Task: estimate the a search for other structures (r²SCAN, from learned potentials' guesses) result for FeSiB (C2/m).
Answer: height above the crystal of the lowest other structure that a search finds -16 meV per atom